First-principles data

With rVV10, we obtain for C16H8Se3 (P212121) a directionally averaged hole effective mass (harmonic mean) of 3.517 m₀.

With r2SCAN meta-GGA, we obtain for tetragonal TlLiZnS2 (I-4m2, tetragonal) a directionally averaged hole effective mass (harmonic mean) of 0.464 m₀, an isotropic shear modulus μ (Hill approximation) of 14.39 GPa, a VRH-averaged elastic modulus E of 38.42 GPa, an elastic stiffness c11 of 83.26 GPa and an elastic stiffness c12 of 19.24 GPa.